Task: estimate the r2SCAN+rVV10//rev-vdW-DF2 result for the decomposition SiI2OCH(CH3)2* → CH3CH(CH3)O* + SiI2* on Si/Ti-terminated C54-structured TiSi2(131) (axes a < b < c) (remark: the same calculation in rev-vdW-DF2 missed its lab check; further bonds break past the saddle).
Answer: activation barrier from the adsorbed reactant 0.62 eV